Calculated properties

| crystal | space group | functional | energy of mixing ΔE_mix (reference states: LiZnP and LiZnAs, both in space group F4̄3m) [meV atom⁻¹] |
|---|---|---|---|
| Li2Zn2AsP | P-4m2 | PBEsol | 4.631 |